Compound & Space group & Case & Theory & Result & observed \\
\hline
NaNbO3 & P4mm & - & r²SCAN & computed electronic band gap 2.2 eV & NaNbO3 (Pbcm): band gap 3.48 eV \\
GaAuMg2Se4 & I-42m, no. 121 & pressure: 2 GPa & HSE06 & lowest optical phonon frequency at Γ (imaginary shown as negative) 19.02 cm⁻¹ & - \\